crystal	symmetry	functional	result
orthorhombic Sc5Pt4Si6	Immm	DFT-r2SCAN	mean Bader charge (Sc) 1.59 e; mean Bader charge (Pt) -1.70 e; mean Bader charge (Si) -0.19 e
monoclinic Mn3O2(BO3)	P2/m	r2SCAN+U	mean Bader charge (Mn) 1.64 e; mean Bader charge (B) 2.41 e; mean Bader charge (O) -1.46 e
RaUO4	Pbcm	DFT-r2SCAN	mean Bader charge (Ra) 1.68 e; mean Bader charge (U) 2.99 e; mean Bader charge (O) -1.17 e
rhombohedral Sc3In2	R-3m	DFT-r2SCAN	mean Bader charge (Sc) 1.26 e; mean Bader charge (In) -1.89 e
NiAs-type nickel bismuthide	P6_3/mmc	DFT-r2SCAN	mean Bader charge (Ni) -0.18 e; mean Bader charge (Bi) 0.18 e
CsNp3O9	P-1	r2SCAN+U	mean Bader charge (Cs) 0.92 e; mean Bader charge (Np) 2.86 e; mean Bader charge (O) -1.06 e
Sc3MoC4	Immm	DFT-r2SCAN	mean Bader charge (Sc) 1.63 e; mean Bader charge (Mo) 0.43 e; mean Bader charge (C) -1.33 e
CuInS2	Pna21	DFT-r2SCAN	mean Bader charge (Cu) 0.53 e; mean Bader charge (In) 1.31 e; mean Bader charge (S) -0.92 e